- gaseous Rh(EtCp), name: (ethylcyclopentadienyl)rhodium: G0W0@ωB97X-D3(BJ)//ωB97X-D3(BJ) (remark: not checked against measurements) binding energy of occupied level 19, counted from the highest, with levels of like energy grouped 17.7 eV, binding energy of occupied level 20, counted from the highest, with levels of like energy grouped 20.2 eV, binding energy of occupied level 21, counted from the highest, with levels of like energy grouped 22.0 eV, binding energy of occupied level 22, counted from the highest, with levels of like energy grouped 24.5 eV, binding energy of occupied level 23, counted from the highest, with levels of like energy grouped 26.5 eV